1. a 3-atom Mo cluster on bare InP(110), lowest form found, including any reaction with the surface: rev-vdW-DF2 (remark: the same calculation in r2SCAN+rVV10 missed its lab check; an atom lies within the surface; the lowest form lies wholly beneath the top layer; another search's cluster is lower in this method; it reacts with the surface, and a lower structure may well be missing) average adatom–adatom binding energy per atom of the cluster, isolated-adatom reference (positive = attractive) 0.72 eV